Simulation summary

We ran r²SCAN on Ag2TaAsO6 [P-1, triclinic] and found that its mean electronic relative permittivity is 3.992 and its long-wavelength refractive index (mean over directions) is 1.998.
When Ga2At3 [I41/amd, tetragonal] ((110) plane strained biaxially by -0.75%) is calculated with r²SCAN (remark: without LO-TO splitting), the highest zone-center phonon frequency is 106 cm-1.
We ran DD-r²SCANH on GeBi2Te4 [R-3m, rhombohedral] and found that its calculated band gap is 0.91 eV. As measured, GeBi2Te4 (R-3m) has a band gap of 0.23 eV.
We ran PET-MAD-S 1.6 (machine-learned potential) on Fr2BaCl4 [I4/mmm] and found that its formation energy is -2.44 eV/atom.
When B4PAsSb2 [Amm2, orthorhombic] ((010) plane strained biaxially by -0.75%) is calculated with r²SCAN, the longest distance from Sb to its first shell of neighbours is 2.248 Å and the strain normal to the (010) plane is 0.229 %.
We ran HSE06+D3(BJ) on titanium diselenide [R3m, rhombohedral] and found that its lowest optical phonon at the zone centre (negative if imaginary) is 106.0 cm⁻¹.
We ran PET-OMat-S (machine-learned potential) on Cd4Hg2SSe5 [P3m1, trigonal] and found that its bulk modulus is 45 GPa.
We ran r²SCAN+rVV10 on TaNiSi [F-43m, cubic] ((001) plane strained biaxially by -1%) and found that its density of states within about 0.2 eV of the Fermi level is 0.680 states/eV per atom, its mean Fermi velocity is 4.058 10⁵ m/s, its Drude plasma energy (mean over directions) is 4.784 eV, its Drude plasma energy (in the basal plane) is 4.838 eV, its Drude plasma energy (along c) is 4.673 eV and its resistivity times mean free path, ρλ (mean over directions) is 9.388 10⁻¹⁶ Ω m².
We ran r²SCAN on Cs2NaRhF6 [Fm-3m, cubic] and found that its formation energy is -2.65 eV/atom.
When CoGa2Se4 [I-42m, tetragonal] ((001) plane strained biaxially by +0.75%) is calculated with HSE06, the net magnetic moment is 0.00 μB/atom.
When Hf3Se5Te [P3m1, trigonal] is calculated with rVV10, the lowest optical phonon at the zone centre (negative if imaginary) is 17.68 cm⁻¹.
We ran HSE06 on BaZn2InSn [I-4m2, tetragonal] (at the lattice parameters of BaAu2InSn) and found that its calculated band gap is 0.00 eV.
We ran PET-OMAD-S (machine-learned potential) on ZrScRh10 [C2/m, monoclinic] (-2.25% [100] uniaxial strain) and found that its volume is 14.2 Å³/atom.
When CaHfPt2Sn [I-4m2, tetragonal] (at the lattice parameters of CaTiPt2Sn) is calculated with r²SCAN+SOC, the density of states within about 0.2 eV of the Fermi level is 0.542 states/eV per atom.
When CaCuNiGa2 [I-4m2] is calculated with HSE06, the lowest optical phonon at the zone centre (negative if imaginary) is 39.88 cm⁻¹.
When TiZrInGa [P4mm] is calculated with OFR2, the density of states within about 0.2 eV of the Fermi level is 0.690 states/eV per atom and the mean Fermi velocity is 3.618 10⁵ m/s.